DFT results

## MgScReN4 (space group P4_122)
HSEsol results
calculated Eg (direct): 2.73 eV
calculated electronic band gap Eg with SOC included: 2.72 eV
ρ: 6.47 g cm⁻³
formation energy with respect to competing phases: 82 meV/atom

## RbMgBO3 (space group P2_13), gap: HSE06, wavelength: 589, thickness: 500
an independent-particle absorption spectrum (r2SCAN, shifted to HSE06's gap) results
calculated absorption onset relative to the band gap: 0.75 eV
refractive index at a wavelength of 589 nm: 1.58
birefringence Δn at 589 nm: 0.000

## Cu2MoO4 (space group Cmc2_1)
r2SCAN+U results
ρ: 5.19 g cm⁻³
formation energy with respect to competing phases: 30 meV/atom

## CsYTe2(10-14) slab (space group R-3m)
band alignment in G0W0 (on r2SCAN's bands) results
G0W0 ionization potential: 5.35 eV
G0W0 electron affinity of the most stable surface: 2.75 eV